First-principles data

| Compound | Space group | System | observed | Theory | Remark | Ionization energy [eV] |
|---|---|---|---|---|---|---|
| orthorhombic La$_{2}$HfO$_{5}$ | Pnma, orthorhombic | (101) face, half a plane of O termination above Hf, from the bulk band edges | - | DFT-r2SCAN | - | 5.9 |
| tetragonal RbPrTe$_{4}$ | P4/nbm, tetragonal | (100) face, 2 Te termination above RbPr, from the bulk band edges | - | r2SCAN+rVV10 | 4f levels left out | 4.2 |
| tetragonal Ca$_{2}$CoSi$_{2}$O$_{7}$ | P$\bar{4}$2$_{1}$m, tetragonal | (110) face, SiO termination above 2 O, from the bulk band edges | - | DFT-HSE06 | - | 5.8 |
| kesterite Cu$_{2}$BeSnSe$_{4}$ | - | (103) face, half a plane of Sn termination above Se, from the bulk band edges | - | DFT-r2SCAN | - | 5.2 |
| tetragonal BiIn$_{2}$S$_{4}$ | P4/nnc, tetragonal | (110) face, half a plane of Bi termination above S, from the bulk band edges | - | r2SCAN+rVV10 | - | 5.5 |
| trigonal InGeS$_{3}$ | P$\bar{3}$1m, trigonal | (0001) face, 3 S termination above Ge, from the bulk band edges | - | DFT-HSE06 | - | 6.6 |
| sillenite-type Bi$_{12}$GeO$_{20}$ | - | (110) face, half a plane of Bi termination above 3 O, from the bulk band edges | - | DFT-r2SCAN | - | 5.7 |
| monoclinic SrNi$_{2}$(PO$_{4}$)$_{2}$·2H$_{2}$O | C2/m, monoclinic | (20$\bar{1}$) face, half a plane of SrNi$_{2}$ termination above 2 O, from the bulk band edges | - | r2SCAN+U | - | 5.8 |
| Ag2MgSnS4 | I-4 | (110) surface, ending in half a plane of AgMg over S, from the bulk band edges | - | DFT-r2SCAN | - | 6.5 |
| rhombohedral Ba$_{3}$Sc$_{4}$O$_{9}$ | R$\bar{3}$m, rhombohedral | (01$\bar{1}$2) face, O termination above Ba, from the bulk band edges | - | DFT-HSE06 | - | 5.1 |
| 51R-carborundum | - | (01$\bar{1}$2) face, half a plane of Si$_{2}$C$_{2}$ termination above SiC (out of Si$_{3}$C$_{3}$), Si$_{4}$C$_{4}$ (out of Si$_{5}$C$_{5}$), Si$_{3}$C$_{2}$ (out of Si$_{3}$C$_{3}$) and Si$_{2}$C$_{2}$, from the bulk band edges | SiC (cubic, F-43m): ionisation energy 7 eV (photoemission threshold) | DFT-r2SCAN | - | 5.9 |
| NaNbN2 | R-3m | (0001) surface, ending in half a plane of Na over N, from the bulk band edges | - | DFT-r2SCAN | The ionisation energy lies outside the usual range, so it may be wrong | 1.2 |
| triclinic NbS$_{2}$F$_{2}$ | P$\bar{1}$, triclinic | (2$\bar{1}$2) face, 2 F (out of SF$_{2}$) termination above S (out of Nb$_{2}$S$_{2}$), SF$_{2}$, Nb$_{2}$S (out of Nb$_{2}$S$_{2}$), S (out of SF$_{2}$) and SF$_{2}$, from the bulk band edges | - | DFT-HSE06 | - | 6.5 |
| triclinic barium zinc diphosphate | P$\bar{1}$, triclinic | (001) face, BaO termination above 2 O, from the bulk band edges | - | DFT-HSE06 | - | 7.0 |
| orthorhombic stannous oxide | Pmn2$_{1}$, orthorhombic | (130) face, O (out of SnO) termination above Sn (out of SnO) and SnO, from the bulk band edges | SnO (P4/nmm): ionisation energy 4.65 eV (film, p-type, measured in air, photoelectron spectroscopy in air) | DFT-HSE06 | - | 5.3 |
| rhombohedral CdAl$_{4}$P$_{4}$Se | R3m, rhombohedral | (11$\bar{2}$0) face, CdAl$_{4}$P$_{4}$Se termination above CdAl$_{4}$P$_{4}$Se, from the bulk band edges | - | DFT-HSE06 | - | 6.0 |
| monoclinic calcium selenite | P2$_{1}$/c, monoclinic | (100) face, O termination above Se, from the bulk band edges | - | DFT-r2SCAN | - | 6.2 |
| rhombohedral Ca$_{3}$NiMnO$_{6}$ | R$\bar{3}$c, rhombohedral | (02$\bar{2}$1) face, O termination above CaNiO (out of CaNiO$_{2}$) and O, from the bulk band edges | - | r2SCAN+U | - | 5.6 |
| monoclinic BaMn(PO$_{4}$)F$_{2}$ | P2$_{1}$/c, monoclinic | (12$\bar{1}$) face, O termination above O, BaOF, O (out of OF) and P, from the bulk band edges | - | DFT-HSE06 | - | 7.8 |
| NaNd2IrO6 | P21/c | (001) surface, ending in 2 O over NaIr, from the bulk band edges | - | DFT-HSE06 | 4f levels left out | 5.8 |
| triclinic Mn(PO$_{4}$)F | P$\bar{1}$, triclinic | (100) face, half a plane of Mn termination above F, from the bulk band edges | - | r2SCAN+U | - | 8.0 |
| AlCr3VS8 | R3m | (11-20) surface, ending in half a plane of Cr2S4 over AlCrVS4, from the bulk band edges | - | DFT-r2SCAN | - | 6.0 |
| trigonal Mn$_{2}$TiS$_{6}$ | P$\bar{3}$m1, trigonal | (0001) face, S termination above Ti, from the bulk band edges | - | r2SCAN+rVV10 | - | 6.0 |
| orthorhombic BaSrCu$_{2}$O$_{4}$ | Amm2, orthorhombic | (100) face, BaCuO$_{2}$ termination above SrCuO$_{2}$, from the bulk band edges | - | DFT-r2SCAN | - | 3.4 |